Simulation summary

formula & space group & case & theory & remark & result \\
\hline
atomic H adsorbed on Mo(110) precovered with 9.1 C per nm² & - & 1.75 nm² cell & optB88-vdW//rev-vdW-DF2 & the same calculation in rev-vdW-DF2 missed its lab check on clean surfaces; the surface itself rearranges; the layer rearranges into a lower form than its reference; may include a further rebuilding of the surface & formation energy with H$_{2}$(g) as the reference state -1.27 eV \\
a-SiO$_{2}$ (4.1 OH/nm²) & - & reaction O-H* + MoCp2H2 → O-MoH(C5H5)2* + H2 (MoCp2H2 = bis(cyclopentadienyl)dihydridomolybdenum) at a full inhibitor layer of bis(dimethylamino)dimethylsilane (bound by SiMe2(NMe2)2 + H* → SiC4H12N* + C2H7N; 2.1 per nm²), 10 Pa gas pressure, 1.45 nm² cell & transition-state theory on HSE06-D3(BJ)//r2SCAN+rVV10 & not checked against measurements; a spectator ligand has slipped on or left its metal; an unconfirmed saddle; one patch of a glass that a learned potential made; the slab has a lower form; with estimated vibrations & Arrhenius activation energy of the reaction from the adsorbed state at 250 °C 3.19 eV; log10(k/s⁻¹) from the adsorbed state at 250 °C -18.0; decadic logarithm of the reverse reaction rate constant, k in s⁻¹, at 250 °C -7.7; log10 of the reactive sticking probability at 250 °C -27.6 \\
hexagonal La$_{2}$O$_{3}$ & - & oxygen divacancy, charge -3, spin 3/2, on the O site with 4 La at a mean 2.39 Å and the O site with 4 La at a mean 2.39 Å, about C2h symmetry, nucleus: O with 4 La at 2.34 to 2.44 Å, 4.65 Å from the atom with the most spin, mean of 4 alike & PBEsol on HSE06 geometries & the ground state is unsure; the sign means little, as η is near 1 & ¹⁷O C$_{Q}$ -0.58 MHz \\
Ga_Zn substitutional defect at the 180° DW on (10$\bar{1}$0) in wz-ZnO & - & zigzag inversion domain boundary (IDB*), charge state q = +1, one defect per 101 Å² of wall, planar wall motion & LDA on r2SCAN+rVV10 geometries & not checked against measurements & E$_{b}$ of the pristine domain wall (same wall area) 1.590 eV \\
a-Al$_{2}$O$_{3}$ (7.2 OH/nm²) & - & reaction [C6H6N]* + W(CO)6 → [C6H6N]W(CO)5* + CO at a full inhibitor layer of aniline (bound by aniline + OH* → C6H6N* + H2O; 4.5 per nm²), 10 Pa gas pressure, 1.11 nm² cell & transition-state theory on optB88-vdW//r2SCAN+rVV10 & not checked against measurements; a structure isn't fully relaxed; from a constrained structure, not a true saddle; one patch of a glass that a learned potential made; the final products' energy is unknown; the slab has a lower form; with estimated vibrations & log10(net TOF / s⁻¹) at 150 °C, without competing reactions -54.8; log10(net TOF / s⁻¹) at 250 °C, without competing reactions -44.4; log10(net TOF / s⁻¹) at 350 °C, without competing reactions -37.4 \\
tetragonal polymorph of ZrO$_{2}$ (P42/nmc) with 6.25% of its cation sites taken by La and 6.25% by Ta & - & in-plane lattice fixed to the polar phase's (001) plane at -2% biaxial strain, most stable orientation of this phase, one Zr$_{28}$La$_{2}$Ta$_{2}$O$_{64}$ special quasirandom structure & r2SCAN+rVV10 & - & La effective coordination number 7.9; average length of bonds to La 2.408 Å; Zr effective coordination number 6.6; average length of bonds to Zr 2.147 Å; Ta effective coordination number 4.6; average length of bonds to Ta 1.939 Å \\
bare Si(100) p(2×2) surface with tilted dimers & - & surface Si atom (bonded to 3 Si, and to N of the adsorbate; 0.5 Å below the adsorbate-free surface's top heavy atom) beside intact adsorbed MeNH2, surface concentration Γ = 0.85 nm⁻² & r2SCAN ΔSCF on r2SCAN+rVV10 geometries & - & Si 2p3/2 XPS peak position on a binding-energy scale zeroed at the adsorbate-free surface's vacuum level and calibrated with one measured line 104.98 eV; E$_{B}$(Si 2p3/2) − E$_{B}$(substrate Si 2p3/2) 0.74 eV; initial-state term of ΔE$_{B}$(Si 2p3/2) relative to the substrate line 0.58 eV; core-hole screening contribution to the Si 2p3/2 BE shift relative to the substrate signal 0.16 eV \\
HfZrO4 & Cmmm & Si on O's site, on the 4g site with 1 Hf + 2 Zr neighbours at a mean 2.10 Å & r2SCAN & - & silicon Bader net charge at a total defect charge of +6 3.30 e; silicon Bader net charge at a total defect charge of +4 1.87 e; silicon Bader net charge at a total defect charge of 0 -0.20 e; silicon Bader net charge at a total defect charge of -2 -1.56 e; silicon Bader net charge at a total defect charge of -3 -1.65 e \\
amorphous oxide with a metal composition of In:Ga:Zn = 1:1:2 & - & O atom (neighbours Zn at 1.88 Å (which has 3 O), Zn at 1.95 Å (4 O), In at 2.17 Å (6 O); H at 2.28 Å; 2.28 Å from the defect) with the most spin in its sphere at interstitial H (charge 0; as H on metal; nearest metals Zn at 1.7 Å, Zn at 2.0 Å, Ga at 2.6 Å, Ga at 3.3 Å and In at 3.3 Å) & LAK on r2SCAN geometries & a learned potential made the glass; the structure isn't a minimum in HSE06; this form is never the stable one in HSE06 & oxygen-17 isotropic hyperfine coupling (HFC) -50.0 MHz; smallest-magnitude principal value of the ¹⁷O hyperfine tensor 0.0 MHz; ¹⁷O hyperfine principal value (intermediate in magnitude) 0.0 MHz; principal ¹⁷O HFCC (largest in magnitude) -149 MHz \\
Ru(0001) (bare) versus SiOCH, represented by methylated amorphous SiO$_{2}$ with 2.8 Si–CH$_{3}$ and 1.4 OH per nm² & - & initial uptake of (1,3-cyclohexadiene)(p-cymene)ruthenium after the inhibitor bis(dimethylamino)dimethylsilane (100 Pa; a full layer wherever it stays), precursor supplied at 10 Pa & transition-state theory on r2SCAN+rVV10 (no better than guessing on published processes) & this method missed its lab check on sticking probabilities; first steps on ideal surfaces, not a film's selectivity; one patch of a glass that a learned potential made; the limits are for a further step that takes 1 s or no time; the slab may have a lower form; this approach missed its lab check on selectivity; uptake on Ru(0001) may be too high; uptake on SiOCH is rough & lower limit of log10 of the uptake-rate ratio Ru(0001)/SiOCH at 150 °C -0.3; lower limit of log10 of the uptake-rate ratio Ru(0001)/SiOCH at 250 °C -0.2; lower limit of log10 of the uptake-rate ratio Ru(0001)/SiOCH at 350 °C -0.1; maximum log10 ratio of uptake rates, Ru(0001) over SiOCH, at 150 °C (upper bound) 1.2; maximum log10 ratio of uptake rates, Ru(0001) over SiOCH, at 250 °C (upper bound) 1.1; maximum log10 ratio of uptake rates, Ru(0001) over SiOCH, at 350 °C (upper bound) 2.5 \\
two-atom system of uncharged Mo and In in free space & - & interaction energy as a fraction of the bare internuclear repulsion, lowest state identified & scalar-relativistic r2SCAN & not checked against measurements & interatomic screening function at 0.8 Å separation 0.0158; interatomic screening function at 0.9 Å separation 0.0109; interatomic screening function at 1 Å separation 0.00770; interatomic screening function at 1.1 Å separation 0.00558; interatomic screening function at 1.2 Å separation 0.00409; interatomic screening function at 1.3 Å separation 0.00300 \\
amorphous oxide with a metal composition of In:Ga:Zn = 4:2:3 & - & O atom (bonded to 3 In and 1 Ga; 3.29 Å from the defect) at interstitial H (charge -1; as a hydroxyl; nearest metals Zn at 2.4 Å, Zn at 2.6 Å, Ga at 2.7 Å, In at 2.8 Å and In at 2.8 Å) & r2SCAN & not checked against measurements; a learned potential made the glass; metals trap two of the electrons, and in HSE06 such forms are almost never as stable as charge +1; without the cell's charged background, about 0.2 eV higher per unit of positive charge; with the core hole its sign may differ & O 1s XPS binding energy shift (initial-state approximation) referenced to the mean of all O sites in the defect-free film 0.52 eV; O 1s BE shift (initial state only, same atom, defective minus pristine) -0.28 eV \\
gas-phase reaction La(OSiMe3)3 → La(OSiMe3)2 + OSiMe3 & - & - & a collision-limit estimate on ωB97M(2)//PBE0-D3(BJ) & not checked against measurements & maximum possible log10 k∞ at 200 °C, k∞ in s⁻¹ -37.8; maximum possible log10 k∞ at 300 °C, k∞ in s⁻¹ -27.7; maximum possible log10 k∞ at 400 °C, k∞ in s⁻¹ -20.5 \\
amorphous InGaZnO4 (cooled at 270 K/ps) & - & Zn atom (bonded to 4 O at 1.87 to 2.01 Å), defect-free, quenched sample 3 & LAK on r2SCAN geometries & such values missed their lab check; a learned potential made the glass & zinc-67 quadrupolar coupling C_Q -22.1 MHz \\
wurtzite AlN with Ca on 25% of the cation sites and Ta on 12.5% of the cation sites & - & stress-free, one quasi-random Al30Ca12Ta6N48 cell, lowest unconstrained path found for polarization reversal in 48 formula units & r2SCAN & not checked against measurements & energy barrier for polarization reversal 49.3 meV per formula unit \\
O vacancy with added F near the amorphous Al$_{2}$O$_{3}$/amorphous SiO$_{2}$ interface & - & 0.6 Å into the a-Al$_{2}$O$_{3}$ from interface 1 & HSE06 & one site in one model; this method missed its lab check & isotropic 27Al hyperfine parameter at the most spin-polarized atom in charge state 0 593.3 MHz \\